Simulation summary

Compound & Case & Theory & Remark & pre-reaction complex (PRC) formation energy from the free gas molecule and the empty glass host [eV] \\
\hline
hydrogenated amorphous silicon nitride (SiN:H) with 20% H (modelled as Si44N62H26) & reaction Si-H + NH3 → Si-NH2 + H2 of one molecule with one Si-H bond, at one 1.48 Å bond picked as typical, with the attacked Si bonded to H at 1.48, N at 1.71, N at 1.75 and N at 1.75 Å, and the leaving H to 1 Si & r²SCAN on r²SCAN+rVV10 geometries & not checked against measurements; the glass is a bond-switching model & 0.17 \\
amorphous silicon oxycarbide with 9% C and no H (modelled as Si42C10O64) & reaction Si-O + HCl → Si-Cl + H-O of one molecule with one Si-O bond, at one 1.63 Å bond picked as typical, with the attacked Si bonded to 4 O, and the leaving O to 2 Si at an angle of 134° to the bond & rev-vdW-DF2 on r²SCAN+rVV10 geometries & not checked against measurements; the glass is a bond-switching model & 1.02 \\